Calculated properties

zinc on the hafnium site near the interface of a-HfO2 on a-InGaZn4O7, 5.9 Å from interface 1 in a-HfO2, coordinated by 6 O | HSE06 (remark: one site in one model; a metastable level; this method missed its lab check) | thermodynamic transition level ε(-1/-2) relative to the valence band maximum of amorphous InGaZn4O7 1.34 eV | CTL (-1/-2) depth below the a-InGaZn4O7 CBM 1.14 eV | thermodynamic transition level ε(-1/-2) relative to the valence band maximum of amorphous HfO2 1.21 eV | CTL (-1/-2) depth below the a-HfO2 CBM 4.34 eV
defect complex of C_O and H near the interface of amorphous Al2O3 on amorphous InGaZn4O7, 6.6 Å into the a-InGaZn4O7 from interface 1 | r²SCAN (remark: one site in one model; one charge is only metastable; the glass itself may hold the carrier; the passivant doesn't stay bonded at the defect; includes a wider rearrangement of the stack; an unsure charge correction; its depth differs with its charge; the same calculation in HSE06 missed its lab check) | thermodynamic transition level ε(+5/+3) relative to the valence band maximum of amorphous InGaZn4O7 1.43 eV